DFT results

When the (103) face of tetragonal BiZnO2F (space group P4mm) is calculated with r2SCAN+rVV10, the surface energy per unit area is 0.90 J/m2.
When the (11-20) face of rhombohedral ThW6S8 (space group R-3) is calculated with r²SCAN, the surface energy per unit area is 0.74 J/m2.
We ran r²SCAN on the (110) face of γ′-Ni3Ga and found that its surface energy per unit area is 2.16 J/m2.
We ran r2SCAN+rVV10 on the (010) face of orthorhombic CsDyZnSe3 (space group Cmcm) (alternate slab termination) and found that its surface energy per unit area is 0.47 J/m2.
When the (1-10) face of triclinic EuBi11O11(SO3)6F (space group P1) is calculated with r²SCAN, the surface energy per unit area is 0.32 J/m2.
We ran r²SCAN on the (10-13) face of hexagonal Sc3Mo8N16 (space group P6_3/mmc) and found that its surface energy per unit area is 2.28 J/m2.
When the (221) surface of CaMgGe3 (space group Pm-3n) is calculated with r²SCAN (remark: perhaps lowered by a distortion), the surface energy per unit area is 0.42 J/m2.
We ran r²SCAN on the (110) face of monoclinic BaLa2Ir2H12Te (space group C2/m) and found that its surface energy per unit area is 0.38 J/m2.
We ran r²SCAN on the (111) surface of Mn3ZnB4 (space group Pmmm) and found that its surface energy per unit area is 1.97 J/m2.
We ran r2SCAN+rVV10 on the (110) face of orthorhombic CdZn3O4 (space group Pmn2_1) and found that its surface energy per unit area is 1.26 J/m2.
When the (0001) face of trigonal AgAu2TaTe4 (space group P3m1) is calculated with r2SCAN+rVV10 (remark: perhaps lowered by a distortion), the surface energy per unit area is 0.37 J/m2.
When the (010) surface of K2Cd3Te4 (space group Pm) is calculated with r2SCAN+rVV10, the surface energy per unit area is 0.38 J/m2.
We ran r²SCAN on the (01-18) face of rhombohedral Gd2Th2UO10 (space group R-3m) and found that its surface energy per unit area is 1.03 J/m2.
We ran r²SCAN on the (211) surface of ScCo2 (space group Fd-3m) and found that its surface energy per unit area is 2.15 J/m2.
We ran GGA-PBEsol on the (210) face of cubic ScHfOs2 (space group Fm-3m) and found that its surface energy per unit area is 2.90 J/m2.
When the (111) face of orthorhombic NiPtGe2 (space group Pmn2_1) (ISPIN = 1) is calculated with r²SCAN, the surface energy per unit area is 1.26 J/m2.
We ran r²SCAN on the (110) face of cubic Ba4Ir3Si20 (space group Pm-3n) and found that its surface energy per unit area is 0.91 J/m2.
We ran r2SCAN+rVV10 on the (213) face of tetragonal Pt2ZnAl (space group I4/mmm) and found that its surface energy per unit area is 1.84 J/m2.
When the (111) face of monoclinic LiCuO2 (space group P2_1/c) is calculated with r2SCAN+U+rVV10, the surface energy per unit area is 1.10 J/m2.
We ran r²SCAN on the (021) surface of Ba6Ti5OS15 (space group C2221) and found that its surface energy per unit area is 0.46 J/m2.
We ran r²SCAN on the (111) surface of K4Cu2Te2S (space group Pbcn) (remark: perhaps lowered by a distortion) and found that its surface energy per unit area is 0.25 J/m2.
When the (111) face of cubic RbBaBiTeO6 (space group F-43m) is calculated with r2SCAN+rVV10 (remark: may be polar), the surface energy per unit area is 1.35 J/m2.
We ran r2SCAN+rVV10 on the (120) surface of AgCd2AlS4 (space group Pmn21) and found that its surface energy per unit area is 0.53 J/m2.
When the (100) face of monoclinic SrCu2ThS4 (space group P2/m) is calculated with r²SCAN, the surface energy per unit area is 0.29 J/m2.